Calculated properties

According to ωB97M-V/SMD//B3LYP-D4, the third transition state in the aqueous cleavage of the Ga-As bond of Ga(OH)2(H2O)-AsH2 (a cluster model of GaAs) by HF (4 further explicit waters, etchant at 1 mol/L, a path on which the metal first binds the new group; at this point: Ga-As breaks) has a Wiberg bond index (WBI) for the Ga-As bond to the departing group of 0.19, a q_IAO(central Ga) of 1.35 e and a net atomic charge of the leaving As from IAO population analysis of 0.18 e.